beta-trisilicon tetranitride, carbon interstitial (C$_\text{i}$), charge state -2, at the N site coordinated by 3 Si at 1.73–1.74 Å | r2SCAN | Bader charge of one N atom 0.8 Å from the defect center: -1.80 e | Bader charge of one Si atom 1.8 Å from the defect center: 3.04 e | Bader charge of one Si atom 2.1 Å from the defect center: 3.01 e | net Bader charge of one silicon atom located 2.2 Å from the center of the defect, for the lower-valued of 2 kinds of site there: 3.01 e | Bader charge on a single Si atom at 2.2 Å from the defect centre, the higher of 2 distinct values there: 3.09 e | Bader charge of one Si atom 2.5 Å from the defect center: 3.08 e